Q: What does DFT-r2SCAN give for D019 Co3W (-3% biaxial strain in the (10-10) plane)?
A: The density of states within about 0.2 eV of the Fermi level is 0.521 states/eV per atom, the spin polarisation near the Fermi level is 8.26 %, the largest spin moment on one atom is 0.752 μB, the energy relative to the unstrained cell is 32.24 meV/atom and the mean in-plane stress, positive in tension is -17.05 GPa.

Q: What does DFT (LDA) give for TaMo3C2N2 (P3m1)?
A: The density of states within about 0.2 eV of the Fermi level is 0.302 states/eV per atom.